Calculated properties

tetragonal Sc3AlAs4S16 (I-4) was studied in PET-OMat-S (machine-learned potential) (remark: doubtful: the cell and its end members may not have kept one structure), where its E_mix (ref. ScAsS4 and AlAsS4, both I-4) equals 2.435 meV atom⁻¹.